First-principles data

Calculations on the Pt interstitial (Pt(i)) in ferroelectric NbLiO3 with r2SCAN with HSE06 band edges (remark: a lower state may be missing; a further charge may be stable; the carriers may be the host's own; a charge may not be stable; the guest may have taken a host atom's site) yield a highest stable charge state of 6 e.

Calculations on an O atom (bonded to 2 In and 2 Zn; 2.97 Å from the defect) at an O vacancy holding two H (charge +2; as one H on metal and a hydroxyl; the missing O was bonded to 4 Zn; nearest metals Zn at 1.9 Å, Zn at 1.9 Å, Zn at 2.0 Å, Zn at 2.0 Å and Ga at 3.6 Å) in amorphous oxide with a metal composition of In:Ga:Zn = 5:1:6 with HSE06 on r2SCAN geometries (remark: such values missed their lab check; a learned potential made the glass) yield a ¹⁷O quadrupolar coupling constant C_Q of 3.10 MHz.